DFT results

formula & space group & case & theory & remark & result \\
\hline
Pt$_{2}$TiMgSr & I$\bar{4}$m2, #119 & (100) surface, 8.5 Å thin film & MGGAC & - & density of states N(E) averaged over approximately E$_{F}$ ± 0.2 eV 0.991 states/eV per atom \\
AlB$_{3}$P$_{2}$As$_{2}$ & P3m1, #156 & - & vdW-DF & - & density of states N(E) averaged over approximately E$_{F}$ ± 0.2 eV 0.116 states/eV per atom \\
Mg2Si & P-62m & - & rev-vdW-DF2 & - & density of states N(E) averaged over approximately E$_{F}$ ± 0.2 eV 0.238 states/eV per atom \\
Bi2Pd & Fm-3m & - & HSE & - & density of states N(E) averaged over approximately E$_{F}$ ± 0.2 eV 0.322 states/eV per atom; average band velocity magnitude at E$_{F}$ 9.117 10⁵ m/s \\
Zr3S & I-4 & (100) surface, 10.7 Å film & r²SCAN+SOC & - & density of states N(E) averaged over approximately E$_{F}$ ± 0.2 eV 0.967 states/eV per atom \\
Ag$_{5}$MgSr & - & (100)-oriented film, about 7 Å thick, with copper in place of the outermost silver & HSE & doubtful & density of states N(E) averaged over approximately E$_{F}$ ± 0.2 eV 0.385 states/eV per atom \\
CuAg$_{3}$ & P$\bar{6}$m2, #187 & (11$\bar{2}$0) surface, 8.4 Å thin film & DFT-LDA & - & density of states N(E) averaged over approximately E$_{F}$ ± 0.2 eV 0.277 states/eV per atom \\
UPAs & P4/nmm, #129 & - & r²SCAN & - & density of states N(E) averaged over approximately E$_{F}$ ± 0.2 eV 0.901 states/eV per atom; spin polarisation near the Fermi level 61.07 %; maximum local spin moment 1.580 μB \\
Ti4Al & Imma & - & GGA-PBEsol & - & density of states N(E) averaged over approximately E$_{F}$ ± 0.2 eV 1.240 states/eV per atom \\
Ca2YAg & P4mm & (110) surface, 10.3 Å film & MGGAC & - & density of states N(E) averaged over approximately E$_{F}$ ± 0.2 eV 0.977 states/eV per atom \\
NbTaN & P2$_{1}$/m, #11 & (010) surface, 7.7 Å thin film & r²SCAN & - & density of states N(E) averaged over approximately E$_{F}$ ± 0.2 eV 0.580 states/eV per atom \\
CrTi$_{2}$Zr$_{2}$N$_{5}$ & I4mm, #107 & (110) surface, 8.7 Å thin film & AM05 & not the ground state & density of states N(E) averaged over approximately E$_{F}$ ± 0.2 eV 0.339 states/eV per atom; spin polarisation near the Fermi level -9.88 %; maximum local spin moment 3.202 μB \\
Au9Sn & C2/m & - & GGA-PBEsol & - & density of states N(E) averaged over approximately E$_{F}$ ± 0.2 eV 0.300 states/eV per atom \\
AgPd$_{8}$Fe$_{2}$ & - & (100)-oriented film, thickness ≈ 13 Å, indices referred to the ordered cell, Ru substituted for the outermost Fe & GGA-PBEsol & - & density of states N(E) averaged over approximately E$_{F}$ ± 0.2 eV 0.937 states/eV per atom; spin polarisation near the Fermi level -26.48 %; maximum local spin moment 3.267 μB \\
BaY4In5 & P4/mmm & (110) surface, 8.0 Å film & r²SCAN & - & density of states N(E) averaged over approximately E$_{F}$ ± 0.2 eV 0.825 states/eV per atom \\
Fe$_{2}$C & Pbcm, #57 & (010) surface, 7.3 Å thin film & GAM & - & density of states N(E) averaged over approximately E$_{F}$ ± 0.2 eV 0.677 states/eV per atom; spin polarisation near the Fermi level -29.00 %; maximum local spin moment 3.054 μB \\